(101)-oriented NbRh surface (P4/mmm, no. 123) | r2SCAN | workfunction: 4.53 eV
BaCu2Al3 (P6/mmm), (11-21) surface | r²SCAN+rVV10 | workfunction: 3.32 eV
ErSi (Pnma), (010) surface | r2SCAN | workfunction: 3.45 eV
(010)-oriented RuSb2Zr5 surface (Pbcn, no. 60) | PBEsol | workfunction: 3.89 eV